First-principles data

HISS gives MgCu₂GeTe₄ in I4̄2m an electron effective mass of 0.31 electron masses.